Task: estimate the PBEsol result for the band of the Hf-Cl stretch of Cl bonded to Hf (one mode per cell) at the reacting site after the step Zr-O-H* + HfCl4 → Zr-O-HfCl3* + HCl (earlier: ZrCl4 binds at O-H and loses Cl as HCl, then H2O replaces the grafted group's Cl with OH, releasing HCl (three times)) on (101)-oriented alpha-cristobalite SiO2 with 4.9 Q3 Si-OH surface sites per nm² (cell area 1.6 nm²) (remark: the product may have lower forms).
Answer: mean length of the stretching bonds 2.387 Å

Task: estimate the transition-state theory with Eckart tunneling on PBE0-D3(BJ)//ωB97X-D3(BJ) result for the gas-phase ligand exchange Pt(acac)2 + AlI3 → Pt(acac)I + Al(acac)I2 (acac: acetylacetonate) (remark: not checked against measurements; a far lower saddle may exist; overstated, as the saddle lies below the reactants; the pair may be trapped as a complex; another path may be far faster).
Answer: log10 of the rate constant in cm³ molecule⁻¹ s⁻¹ (100 °C, high-pressure limit) -16.4, log10 of the rate constant in cm³ molecule⁻¹ s⁻¹ (200 °C, high-pressure limit) -16.4, log10 of the rate constant in cm³ molecule⁻¹ s⁻¹ (300 °C, high-pressure limit) -16.4 and log10 of the rate constant in cm³ molecule⁻¹ s⁻¹ (400 °C, high-pressure limit) -16.3

Task: estimate the one-shot HSE06 on r2SCAN+rVV10 orbitals and geometries result for a substrate-free HfO2 film 6 cation layers thick, cut parallel to the (001) plane of the antipolar Pbca crystal ((a, b, c) = (10.0, 5.2, 5.0) Å for indexing, 2:1 F-for-O exchange on both faces, 2 O replaced per face per 52 Å² cell) (remark: not checked against measurements; the bare film is only metastable).
Answer: energy change from the bare film (per O replaced by 2 F, taking up HF and giving off H2O, negative if favorable) -2.557 eV and change in ionisation energy from the bare film (from the bulk band edge, mean of both faces) 1.27 eV

Task: estimate the PBEsol on r2SCAN geometries result for dissolved Nb in HfC (Fm-3m) (rich limits set by the pure elements or spontaneous vacancies, ignoring other compounds) (remark: not checked against measurements).
Answer: equilibrium activation energy of diffusion as an interstitial, from its most stable site (Hf-rich) 11.51 eV and equilibrium activation energy of diffusion as an interstitial, from its most stable site (C-rich) 12.73 eV

Q: What does RPBE//rev-vdW-DF2 give for Ni(CH2CHCH2)2 on Ni-terminated δ-Ni2Si(100) (b < a < c setting) with 6.7 CH3 nm⁻² preadsorbed (surface cell area 1.05 nm²) (remark: the same calculation in rev-vdW-DF2 missed its lab check on clean surfaces; it binds differently on the clean surface)?
A: The change in adsorption energy from the clean surface (positive if weaker) is 1.64 eV.

Q: What does RPBE ΔSCF on r2SCAN+rVV10 geometries give for an Al atom (bonded to 2 C and Cl, and to N of the surface) of intact adsorbed AlMe2Cl on clean, distorted cubic TaN(100) surface (areal coverage of 0.65 per square nanometer) (remark: its lab check passed, but had no case like this; the thin slab distorts; the surface is metastable, as it has a lower form; the slab is probably too thin, so it may be 0.4 eV off; its calibration, in a metal, may not carry over)?
A: The core-level Al 2p3/2 binding energy (from the Fermi level, calibrated to one measured line) is 74.16 eV.

Q: What does BEEF-vdW on rescaled rev-vdW-DF2 geometries give for a layer of atomically adsorbed O on the RuAl(110) face terminated by both Al and Ru (10.5 O/nm²) (remark: the same calculation in rev-vdW-DF2 missed its lab check on pure metals)?
A: The mean adsorption energy per O atom (O taken from gaseous H2O minus H2, negative if exothermic) is -0.57 eV.

Task: estimate the r2SCAN+rVV10 result for an O atom (bonded to H and C, and to Si of the surface) of intact adsorbed EtOH on bare silicon (111) in the adatom and rest-atom (2×2) reconstruction (areal coverage of 0.65 per square nanometer) (remark: the real surface's full reconstruction is left out).
Answer: bond length O-H 0.97 Å, bond length O-C 1.48 Å, bond length O-Si (to the surface) 2.00 Å and height above the adsorbate-free surface's top heavy atom 2.0 Å

Q: What does G0W0@ωB97X-D3(BJ)//ωB97X-D3(BJ) give for gaseous RuCp(allyl) (name: (allyl)(cyclopentadienyl)ruthenium) (remark: not checked against measurements)?
A: The binding energy of occupied level 13 (counted from the highest, with levels of like energy grouped) is 17.6 eV, the binding energy of occupied level 14 (counted from the highest, with levels of like energy grouped) is 18.1 eV, the binding energy of occupied level 15 (counted from the highest, with levels of like energy grouped) is 21.2 eV, the binding energy of occupied level 16 (counted from the highest, with levels of like energy grouped) is 22.6 eV, the binding energy of occupied level 17 (counted from the highest, with levels of like energy grouped) is 24.7 eV and the binding energy of occupied level 18 (counted from the highest, with levels of like energy grouped) is 26.9 eV.

Task: estimate the DD-r2SCAN result for Mg on Si's site next to a vacancy of Si in 4H-SiC (P63mc) (on the quasi-cubic site of Si and the quasi-cubic site of Si, net spin 0 μB at charge 0 and 1 μB at charge -1, in a metastable form at charge 0) (remark: the same atoms are lower as another defect; may be a broken-symmetry spin state; from an extrapolated curve; such barriers missed their lab check, and real ones can be far lower).
Answer: classical capture barrier from the configuration-coordinate curves (hole capture at charge -1) 0.24 eV

Q: What does r2SCAN give for a substitutional Pd impurity at the Zr site in baddeleyite (O2Zr) (total magnetization (μB): 1 for q = +1, 0 for q = 0) (remark: the same atoms are lower as another defect; the host also self-traps holes; such energies were too low in their lab check)?
A: The vertical photoionization energy (hole release from charge +1) is 0.83 eV.

Task: estimate the r2SCAN result for an O atom (bonded to 2 In and 1 Ga; to 2 In, 1 Ga and 1 Zn without the defect; 2.52 Å from the defect) at an O vacancy with one H 4.1 Å away (charge -1; as H on metal; the missing O was bonded to 2 Ga and 1 Zn; the metals nearest to the vacant site are In at 2.0 Å, In at 2.1 Å, In at 2.4 Å, Ga at 2.8 Å and Ga at 3.5 Å) in amorphous InGaZnO4 (remark: such values missed their lab check; a learned potential made the glass; it may ionize in a larger cell; metals trap two of the electrons, and in HSE06 such forms are almost never as stable as charge +1).
Answer: quadrupole coupling C_Q of ¹⁷O 5.49 MHz and field-gradient asymmetry η 0.72

Task: estimate the r2SCAN molecular dynamics result for the recoil ejection of Ti from the surface of TiN(100) with O on N sites, 2.8 per nm², starting from the bare surface (out-of-plane outward kick to Ti, recoil energy 8.224 eV, surface bonds 3 Ti-N and 2 Ti-O, 0.22 Å below the highest atom, 0.71 nm² cell, T 0 K, one MD run).
Answer: greatest force pulling the Ti back 3.53 eV/Å, rise of the Ti at the greatest force 1.32 Å, angle of its flight from the normal (as the Ti comes clear) 26 degrees, kinetic energy of its lateral motion (as the Ti comes clear) 0.14 eV, kinetic energy of the slab (as the Ti comes clear) 0.56 eV and largest displacement in the slab (as the Ti comes clear) 0.24 Å

Q: What does DD-RSH-CAM give for the Cr interstitial in CaF2 (#225)?
A: The distance from the Cr atom to its nearest neighbour, F (charge +4) is 1.93 Å, the distance from the Cr atom to its nearest neighbour, F (charge +3) is 1.90 Å, the distance from the Cr atom to its nearest neighbour, F (charge +2) is 2.01 Å, the distance from the Cr atom to its nearest neighbour, F (charge +1) is 2.33 Å, the distance from the Cr atom to its nearest neighbour, F (charge -1) is 2.30 Å and the distance from the Cr atom to its nearest neighbour, F (charge -3) is 2.41 Å.

Q: What does ωB97X-D3(BJ) give for the protonolysis reaction RhF6(g) + HI(g) → RhF5I(g) + HF(g) (remark: spin-contaminated; a ground state's spin is unsure)?
A: The reaction entropy at 298 K and 1 bar is 16.3 J/(mol K).

Task: estimate the HSE06 on r2SCAN geometries result for an O atom (bonded to 2 Ga and 1 Zn; 2.88 Å from the defect) at an O vacancy (charge 0; the missing O was bonded to 3 Ga; nearest metals Ga at 1.5 Å, Ga at 1.7 Å, Ga at 2.9 Å, Ga at 3.0 Å and Zn at 3.5 Å) in amorphous ternary oxide containing gallium and zinc in a mole ratio of 5 to 1 (remark: such values missed their lab check; a learned potential made the glass).
Answer: quadrupole coupling C_Q of ¹⁷O 5.24 MHz